With DFT-r2SCAN, we obtain for a (111) slab of Ir<sub>3</sub>Ga in #139 a surface formation energy of 2.15 J/m^2. Calculations on a (331) slab of KPaIr<sub>2</sub> in #225 with DFT-r2SCAN yield a surface formation energy of 0.06 J/m^2. With r2SCAN+rVV10, we obtain for the (100) surface plane of cubic barium gold nitride (Ba₃AuN) in #221 (remark: perhaps lowered by a distortion) a surface formation energy of 0.34 J/m^2. With DFT-r2SCAN, we obtain for a (331) slab of YPaRu<sub>2</sub> in #225 a surface formation energy of 1.13 J/m^2. With DFT-r2SCAN, we obtain for a (10-12) slab of LaAlSi<sub>2</sub> in #164 a surface formation energy of 0.78 J/m^2. Calculations on a (01-11) slab of CeThN<sub>3</sub>H in #156 with r2SCAN+rVV10 (remark: may be polar) yield a surface formation energy of 0.99 J/m^2. With r2SCAN+rVV10, we obtain for a (001) slab of ThPt<sub>3</sub>Hg in #139 (another cut) a surface formation energy of 1.37 J/m^2. Calculations on a (0001) slab of LiCe<sub>3</sub>N<sub>3</sub>Te<sub>2</sub> in #160 with r2SCAN+rVV10 yield a surface formation energy of 0.38 J/m^2. Calculations on a (10-13) slab of dihafnium sulfide (Hf<sub>2</sub>S) in #194 with DFT-r2SCAN yield a surface formation energy of 1.54 J/m^2. Calculations on a (101) slab of CaIrAl in #62 with DFT-PBE yield a surface formation energy of 0.88 J/m^2. Calculations on a (001) slab of K<sub>2</sub>Zr<sub>11</sub>NbTe<sub>8</sub> in #65 (another cut) with DFT-r2SCAN yield a surface formation energy of 0.29 J/m^2. Calculations on a (103) slab of LaAlSi<sub>3</sub> in #107 with DFT-r2SCAN yield a surface formation energy of 0.78 J/m^2. Calculations on a (101) slab of Pa<sub>3</sub>Bi in #139 with r2SCAN+rVV10 yield a surface formation energy of 1.66 J/m^2. Calculations on the (116) surface of BaGa2Si2 in I4/mmm with DFT-r2SCAN yield a surface formation energy of 0.47 J/m^2. Calculations on a (001) slab of BaLaBi in #139 with DFT-PBE yield a surface formation energy of 0.24 J/m^2. Calculations on a (331) slab of AcAuTl in #216 with DFT-r2SCAN yield a surface formation energy of 0.78 J/m^2. Calculations on the (321) surface of Ir3Ge7 in Im-3m with DFT-r2SCAN yield a surface formation energy of 1.04 J/m^2. Calculations on the (0001) surface of NbMoAs2S4 in R3m with DFT-r2SCAN yield a surface formation energy of 0.04 J/m^2. Calculations on a (21-30) slab of wurtzite zinc oxide in #186 with r2SCAN+rVV10 yield a surface formation energy of 1.36 J/m^2. Calculations on a (110) slab of LaNiSi<sub>2</sub> in #63 (no spin) with DFT-r2SCAN yield a surface formation energy of 1.35 J/m^2. With r2SCAN+rVV10, we obtain for the (110) surface of Ce2MoN3 in Immm a surface formation energy of 1.79 J/m^2. With DFT-r2SCAN, we obtain for the (111) surface of Nb3P4S3 in Im-3m a surface formation energy of 0.70 J/m^2. With r2SCAN+rVV10, we obtain for the (110) surface of antiperovskite Ba3SnO in Pm-3m (another cut) a surface formation energy of 0.99 J/m^2. With r2SCAN+D4, we obtain for a (0001) slab of 2H-molybdenum disulphide in #194 a surface formation energy of 0.15 J/m^2.